Simulation summary

Within optB88-vdW//rev-vdW-DF2, the reaction CH3CH2OH* → CH2CH2OH* + H* on Ru(0001) precovered with 1.3 dmbd per nm² (1.59 nm² cell, dmbd: 2,3-dimethylbutadiene) (remark: the same calculation in rev-vdW-DF2 missed its lab check on clean surfaces' barriers; the clean surface's cell may differ in width) is found to have a change in apparent activation energy relative to the clean surface, both measured from the gas phase of 0.13 eV.
Within r2SCAN+rVV10//rev-vdW-DF2, the reaction Rh(acac)(CO)2* → Rh(CH3C(O)CHC(CH2)O)(CO)2* + H* on Rh(211) precovered with 1.7 acac per nm² (1.78 nm² cell, acac: acetylacetonate) (remark: the same calculation in rev-vdW-DF2 missed its lab check on clean surfaces' barriers; the slab's lower magnetic state isn't used; it binds differently on the clean surface) is found to have a change in apparent activation energy relative to the clean surface, both measured from the gas phase of 1.59 eV.
Within rev-vdW-DF2, the splitting of surface-bound BH3 into surface-bound BH2 and H on the molybdenum (110) surface already carrying 2.3 cyclopentadienyl ligands per square nanometer (1.75 nm² cell) (remark: this method missed its lab check on clean surfaces' barriers; the barrier may be too high, as the path starts above the reactants' lowest state; the clean surface's cell may differ in width) is found to have a change in apparent activation energy relative to the clean surface, both measured from the gas phase of -0.06 eV.
the reaction NiCp2* → Ni(Cp)* + (Cp)* on Ni/Si-terminated NiSi(111) precovered with 5.2 CH3 per nm² (1.54 nm² cell) was studied in rev-vdW-DF2 (remark: this method missed its lab check on clean surfaces' barriers; a lower path, on which other bonds change too, may exist; DFT didn't follow the whole path; the saddle is mainly another motion than the bond's breaking; the clean surface's value is doubtful), where its change in apparent activation energy relative to the clean surface, both measured from the gas phase equals 1.80 eV.
the elementary step Ni(CH2CHCH2)2* → Ni(CH2CHCH2)* + CH2CHCH2* over the Si termination of NiSi2(111) in the presence of preadsorbed chlorine (7.8 atoms/nm²) (1.15 nm² cell) was studied in RPBE//rev-vdW-DF2 (remark: the surface itself rearranges; the layer rearranges into a higher form than its reference, and a lower one may exist; it binds differently on the clean surface), where its change in apparent activation energy relative to the clean surface, both measured from the gas phase equals 3.66 eV.
the reaction Ir(EtCp)(cod)* → Ir(cod)* + (EtCp)* on Ir(111) precovered with 3.7 CO per nm² (1.61 nm² cell, cod: 1,5-cyclooctadiene) was studied in optB88-vdW//rev-vdW-DF2 (remark: the same calculation in rev-vdW-DF2 missed its lab check on clean surfaces' barriers; the barrier may be too high, as the path starts above the reactants' lowest state; DFT didn't follow the whole path; it binds differently on the clean surface; the clean surface's value is doubtful), where its change in apparent activation energy relative to the clean surface, both measured from the gas phase equals 0.07 eV.
Within RPBE//rev-vdW-DF2, the reaction Ru(EtCp)2* → Ru(cyclo[C(CHCH3)CHCHCHCH])(EtCp)* + H* on Al-terminated RuAl(100) precovered with 2.5 CH3 per nm² (1.61 nm² cell) is found to have a change in apparent activation energy relative to the clean surface, both measured from the gas phase of 0.12 eV.
the reaction H2* + Cl* → HCl* + H* on Al-terminated γ-TiAl(110) precovered with 11.0 Cl per nm² (1.37 nm² cell) was studied in optB88-vdW//rev-vdW-DF2 (remark: the same calculation in rev-vdW-DF2 missed its lab check on clean surfaces' barriers; the layer has a lower arrangement that the search missed; the barrier may be too high, as the path starts above the reactants' lowest state; the surface itself rearranges; the layer rearranges into a lower form than its reference; may include a further rebuilding of the surface; the layer is metastable), where its change in apparent activation energy relative to the clean surface, both measured from the gas phase equals 1.31 eV.
Within rev-vdW-DF2, the reaction ScBr3* → ScBr2* + Br* on Al/Sc-terminated Al3Sc(111) precovered with 8.6 CH3 per nm² (1.16 nm² cell) (remark: this method missed its lab check on clean surfaces' barriers; the barrier may be too high, as the path starts above the reactants' lowest state; the saddle has no imaginary mode on a rigid slab; it binds differently on the clean surface) is found to have a change in apparent activation energy relative to the clean surface, both measured from the gas phase of 2.69 eV.
the reaction Ti(N(CH3)2)2Cl2* → Ti(N(CH3)2)2Cl* + Cl* on Si-terminated C54-TiSi2(111) precovered with 8.8 Cl per nm² (1.36 nm² cell) was studied in r2SCAN+rVV10//rev-vdW-DF2 (remark: the same calculation in rev-vdW-DF2 missed its lab check on clean surfaces' barriers; the barrier may be too high, as the path starts above the reactants' lowest state; the saddle has no imaginary mode on a rigid slab; the surface itself rearranges; counts from the reactant's rearranged layer; the top may be too high, as its layer is in a higher form than the reactant's; the search may have missed a lower arrangement of the layer; may include a further rebuilding of the surface; it binds differently on the clean surface), where its change in apparent activation energy relative to the clean surface, both measured from the gas phase equals 2.40 eV.
Within optB88-vdW//rev-vdW-DF2, the reaction H2* + Cl* → HCl* + H* on Si-terminated TaSi2(10-12) precovered with 9.2 Cl per nm² (1.53 nm² cell) (remark: the same calculation in rev-vdW-DF2 missed its lab check on clean surfaces' barriers; the layer has a lower arrangement that the search missed; the surface itself rearranges; may include a further rebuilding of the surface; the layer is metastable) is found to have a change in apparent activation energy relative to the clean surface, both measured from the gas phase of 1.31 eV.
Within optB88-vdW//rev-vdW-DF2, the reaction SiH3CH3* → SiH2CH3* + H* on Si-terminated tetragonal MoSi2(112) precovered with 3.6 (Cp) per nm² (1.65 nm² cell) (remark: the same calculation in rev-vdW-DF2 missed its lab check on clean surfaces' barriers; the layer rearranges into a higher form than its reference, and a lower one may exist; the search may have missed a lower arrangement of the layer; the clean surface's cell may differ in width; it binds differently on the clean surface) is found to have a change in apparent activation energy relative to the clean surface, both measured from the gas phase of 0.67 eV.
Within rev-vdW-DF2, the surface reaction AlI(a) → Al(a) + I(a) over Al/Co-terminated CoAl(110) precovered by P at 5.5 per nm² (0.91 nm² cell) (remark: this method missed its lab check on clean surfaces' barriers; the clean surface's value is doubtful) is found to have a change in apparent activation energy relative to the clean surface, both measured from the gas phase of 0.89 eV.
the elementary step Ni(CO)4* → Ni(CO)3* + CO* on NiAl(110) (Al/Ni termination) precovered with 4.3 CO per nm² (0.94 nm² cell) was studied in rev-vdW-DF2 (remark: this method missed its lab check on clean surfaces' barriers; the clean surface was searched harder than the layer; the clean surface's value is doubtful), where its change in apparent activation energy relative to the clean surface, both measured from the gas phase equals 0.32 eV.
Within RPBE//rev-vdW-DF2, SiH2I2(ads) → SiH2I(ads) + I(ads) over I-precovered (5.1 per nm²) Ru/Si-terminated RuSi(110) of the CsCl type (0.97 nm² cell) (remark: the barrier may be too low, as DFT didn't follow the whole path; it binds differently on the clean surface; the clean surface's value is doubtful) is found to have a change in apparent activation energy relative to the clean surface, both measured from the gas phase of 2.64 eV.
Within optB88-vdW//rev-vdW-DF2, the surface reaction Si3H8(ads) → SiH3SiH2SiH2(ads) + H(ads) on Co/Si-terminated CoSi(100) with 13.7 Si adatoms per nm² (1.17 nm² cell) (remark: the same calculation in rev-vdW-DF2 missed its lab check on clean surfaces' barriers; it binds differently on the clean surface; the clean surface's value is doubtful) is found to have a change in apparent activation energy relative to the clean surface, both measured from the gas phase of 3.02 eV.
Within optB88-vdW//rev-vdW-DF2, AlH(CH3)2(a) → AlH(CH3)(a) + CH3(a) on Al-terminated Al3Ta(110) with 8.6 adsorbed CH3O per nm² (1.4 nm² cell) (remark: the same calculation in rev-vdW-DF2 missed its lab check on clean surfaces' barriers; the layer has a lower arrangement that the search missed; the surface itself rearranges; the layer rearranges into a higher form than its reference, and a lower one may exist; only an estimate, as no saddle converged; it binds differently on the clean surface) is found to have a change in apparent activation energy relative to the clean surface, both measured from the gas phase of 1.53 eV.
the reaction SiH3CH3* → CH3* + SiH3* on Ni-terminated δ-Ni2Si(100) (axes b < a < c) precovered with 13.4 Si per nm² (1.05 nm² cell) was studied in optB88-vdW//rev-vdW-DF2 (remark: the same calculation in rev-vdW-DF2 missed its lab check on clean surfaces' barriers; the surface itself rearranges; it binds differently on the clean surface; the clean surface's value is doubtful), where its change in apparent activation energy relative to the clean surface, both measured from the gas phase equals 1.89 eV.
Within r2SCAN+rVV10//rev-vdW-DF2, the reaction H2* → 2 H* on Al-terminated Al3Ti(110) precovered with 21.4 H per nm² (1.4 nm² cell) (remark: the same calculation in rev-vdW-DF2 missed its lab check on clean surfaces' barriers; the barrier may be too high, as the path starts above the reactants' lowest state; the layer rearranges into a higher form than its reference, and a lower one may exist; DFT didn't follow the whole path; the clean surface's value is doubtful; it binds differently on the clean surface) is found to have a change in apparent activation energy relative to the clean surface, both measured from the gas phase of 0.97 eV.
Within r2SCAN+rVV10//rev-vdW-DF2, the reaction AlH(CH3)2* → AlH(CH3)* + CH3* on Al-terminated θ-CuAl2(001) precovered with 6.8 I per nm² (1.46 nm² cell) (remark: the same calculation in rev-vdW-DF2 missed its lab check on clean surfaces' barriers; the surface itself rearranges; it binds differently on the clean surface) is found to have a change in apparent activation energy relative to the clean surface, both measured from the gas phase of 1.42 eV.